[r²SCAN] BaCuAs [No. 194]: energy of formation = -0.91 eV/atom